We ran r2SCAN on r2SCAN+rVV10 geometries on a C atom (in C2H5; bonded to 3 H and C) of reacted GaEt3 (split into C4H10Ga (on O) and C2H5 (on Si)) on dried amorphous SiO2, with strained, exposed Si and 1.4 free OH per nm² (coverage 0.69 per nm²) (remark: one small patch, and a learned potential made the glass; the surface is metastable, as it has a lower form; other products may be lower) and found that its Bader charge on C in the ground state is 0.07 e, its Bader charge on C in the core-hole state, including the charge of the hole is -1.08 e and its Bader electron gain ΔN of the adsorbate in response to core ionization (overestimates the transferred charge) is 0.12.